Calculated properties

According to r2SCAN + Landauer transport, Cl at the Σ3 symmetric tilt GB (coherent twin, plane (112), axis [1-10]) in bcc Mo (substituted for Mo, areal solute concentration 2.74 atoms/nm²) (remark: this method missed its lab check on pure metals' clean boundaries; may not be converged) has an excess specific resistance relative to the clean boundary of 0.265 fΩ m², a resistance-area product of 0.919 fΩ m², an average reflection probability R of 52.4 % and a Landauer–Büttiker conductance per unit area of 0.5707 ×10¹⁵ S/m². At the r2SCAN + Landauer transport level, Mo impurity at the hcp Ru (10-13)[1-210] symmetric tilt GB (substituted for Ru, areal solute concentration 1.5 atoms/nm²) (remark: this method missed its lab check on pure metals' clean boundaries; may not be converged) shows an excess specific resistance relative to the clean boundary of 0.031 fΩ m², a resistance-area product of 0.349 fΩ m², an average reflection probability R of 38.1 % and a Landauer–Büttiker conductance per unit area of 1.092 ×10¹⁵ S/m². At the LAK + Landauer transport level, Mg-doped Σ5 (210)[001] symmetric tilt grain boundary in fcc Cu (substituted for Cu, areal solute concentration 1.17 atoms/nm²) (remark: the same calculation in r2SCAN missed its lab check on pure metals' clean boundaries; may not be converged) shows an excess specific resistance relative to the clean boundary of 0.009 fΩ m², a resistance-area product of 0.154 fΩ m², an average reflection probability R of 15.1 % and a Landauer–Büttiker conductance per unit area of 0.9799 ×10¹⁵ S/m².